Calculated properties

Q: What does r²SCAN+rVV10 give for In2CrTeO8(010) surface (space group Cmmm) (3.4 Å thick film)?
A: The net magnetic moment μ is 0.2 μB/atom.

Task: estimate the DFT-LDA result for the (100) surface of MgMnCu2S4 (space group I-42m) (8.0 Å film).
Answer: net magnetic moment μ 0.4 μB/atom

Q: What does r²SCAN+SOC give for the (311) surface plane of MoO2 (molybdenum dioxide) (space group Fm-3m) (8.9 Å thick film)?
A: The net magnetic moment μ is 0.7 μB/atom.

Q: What does GGA-PBEsol give for DySe (space group Fm-3m)?
A: The net magnetic moment μ is 2.2 μB/atom.

Q: What does r²SCAN give for FeNi4Al(100) surface (space group C2/m) (11.4 Å thick film)?
A: The net magnetic moment μ is 0.8 μB/atom.

Task: estimate the LDA+SOC result for TiAu2Cu (space group P4/mmm).
Answer: net magnetic moment μ 0.0 μB/atom

Q: What does DFT-LDA give for Cr4ZnC2P(11-20) surface (space group P-6m2) (5.7 Å thick film)?
A: The net magnetic moment μ is 0.4 μB/atom.

Q: What does DFT-LDA give for a (10-10) thin film of Fe3Al (triiron aluminide) (~9 Å thick ({10-10} of the parent hexagonal lattice))?
A: The net magnetic moment μ is 1.3 μB/atom.

Q: What does r²SCAN give for PuBi (space group Fm-3m) (remark: not the ground state)?
A: The net magnetic moment μ is 2.5 μB/atom.

Q: What does GGA-PBEsol give for a (100) film of ZrMnPt2 (about 8 Å thick)?
A: The net magnetic moment μ is 0.9 μB/atom.

Q: What does GGA-PBEsol give for VAl12(001) surface (space group Im-3) (3.8 Å thick film)?
A: The net magnetic moment μ is 0.2 μB/atom.

Q: What does BEEF-vdW give for EuGa(001) surface (space group C2/m) (5.2 Å thick film)?
A: The net magnetic moment μ is 3.6 μB/atom.

Task: estimate the r²SCAN result for Sr2CuFeO3S(100) surface (space group P4/nmm) (7.7 Å thick film) (remark: doubtful: a reported test of magnetic order or of stability may not show what is said of it).
Answer: net magnetic moment μ 0.6 μB/atom

Q: What does r²SCAN give for a (11-20) thin film of Rb2K2BeAs2 (approximately 8 Å thick, indexed in the ordered unit cell, with Fe on the outermost Be sites)?
A: The net magnetic moment μ is 0.4 μB/atom.

Q: What does r²SCAN give for a (10-10) thin film of LiTl2TiCl6 (approximately 12 Å thick, indexed in the ordered unit cell, with F on the outermost Cl sites)?
A: The net magnetic moment μ is 0.1 μB/atom.

Q: What does GGA-PBEsol give for CeZn2Al2(100) surface (space group I4/mmm) (4.2 Å thick film)?
A: The net magnetic moment μ is 0.1 μB/atom.

Q: What does r²SCAN+rVV10 give for an isolated sheet of MoSn4S10 (space group C2/m) (1 ML)?
A: The net magnetic moment μ is 0.1 μB/atom.

Task: estimate the r²SCAN result for RhAg2F8(100) surface (space group C2/m) (9.6 Å thick film) (remark: doubtful: the cells may be in different spin or electronic states, so their differences needn't come from the stated change).
Answer: net magnetic moment μ 0.2 μB/atom

Q: What does HSE give for the (10-11) surface of Mn3Ge (space group P63/mmc) (9.0 Å film)?
A: The net magnetic moment μ is 2.7 μB/atom.

Q: What does BEEF-vdW give for an isolated sheet of ErSCl (space group Pmmn) (1 ML)?
A: The net magnetic moment μ is 1.0 μB/atom.

Q: What does r²SCAN give for WMn2Al(110) surface (space group Fm-3m) (8.3 Å thick film)?
A: The net magnetic moment μ is 0.7 μB/atom.

Task: estimate the GGA-PBEsol result for CoPtF6(10-10) surface (space group R-3) (7.2 Å thick film).
Answer: net magnetic moment μ 0.5 μB/atom

Task: estimate the MS0 result for Rb2CoF4(001) surface (space group I4/mmm) (20.5 Å thick film) (remark: doubtful).
Answer: net magnetic moment μ 0.2 μB/atom

Q: What does r²SCAN give for Ti5TaCo6(010) surface (space group Cmmm) (18.8 Å thick film) (remark: doubtful)?
A: The net magnetic moment μ is 0.4 μB/atom.